Computed values

Formula  Symmetry  Method  Result
orthorhombic ErSCl  #59  r²SCAN+rVV10  5d-projected electron count per Er site in the occupied bands 1.7; 3p-projected electron count per S site in the occupied bands 4.7; occupied S 3p band centre relative to the VBM -1.49 eV; 3p-projected electron count per Cl site in the occupied bands 5.4; occupied Cl 3p band centre relative to the VBM -2.56 eV
triclinic CsPb2ScBr8  #2  r²SCAN+rVV10  4p-projected electron count per Br site in the occupied bands 5.4; occupied Br 4p band centre relative to the VBM -1.52 eV
triclinic CuAg9Au2  #2  r²SCAN  3d-projected electron count per Cu site in the occupied bands 9.8; copper 3d band centre (filled states only, Fermi level at zero) -2.35 eV; 4d-projected electron count per Ag site in the occupied bands 9.9; silver 4d band centre (filled states only, Fermi level at zero) -4.78 eV; 5d-projected electron count per Au site in the occupied bands 9.8; gold 5d band centre (filled states only, Fermi level at zero) -4.41 eV
C16H16BrNO5  P21  r²SCAN+rVV10  2p-projected electron count per C site in the occupied bands 2.6; occupied C 2p band centre relative to the VBM -5.32 eV; 1s-projected electron count per H site in the occupied bands 0.6; occupied H 1s band centre relative to the VBM -5.86 eV; 2p-projected electron count per O site in the occupied bands 4.4; occupied O 2p band centre relative to the VBM -4.71 eV
La2HfIr4Si3  P-4m2  r²SCAN  5d-projected electron count per La site in the occupied bands 2.2; lanthanum 5d band centre (filled states only, Fermi level at zero) -2.95 eV; 4f-projected electron count per La site in the occupied bands 0.2; lanthanum 4f band centre (filled states only, Fermi level at zero) -2.26 eV; 5d-projected electron count per Hf site in the occupied bands 3.0; hafnium 5d band centre (filled states only, Fermi level at zero) -3.11 eV
trigonal V2MoSe4S2  #156  r²SCAN+rVV10  3d-projected electron count per V site in the occupied bands 3.9; occupied V 3d band centre relative to the VBM -2.20 eV; 4d-projected electron count per Mo site in the occupied bands 5.1; occupied Mo 4d band centre relative to the VBM -3.57 eV; 4p-projected electron count per Se site in the occupied bands 4.3; occupied Se 4p band centre relative to the VBM -3.08 eV
hexagonal ScAl3C3  #194  r²SCAN  3d-projected electron count per Sc site in the occupied bands 1.7; occupied Sc 3d band centre relative to the VBM -3.39 eV; 3p-projected electron count per Al site in the occupied bands 1.6; 2p-projected electron count per C site in the occupied bands 3.8; occupied C 2p band centre relative to the VBM -3.23 eV
tetragonal Y2CoIr3P4  #115  r²SCAN  3p-projected electron count per P site in the occupied bands 3.6; phosphorus 3p band centre (filled states only, Fermi level at zero) -5.28 eV